| compound | symmetry | system | theory | computed electronic band gap [eV] | experiment |
|---|---|---|---|---|---|
| CdPO3 | R3 | +1.2% axial strain in the [0001] direction | PBEsol | 1.35 | - |
| YCo3B2 | P6/mmm | - | r2SCAN | 0.00 | band gap 0 eV (a metal, no gap) |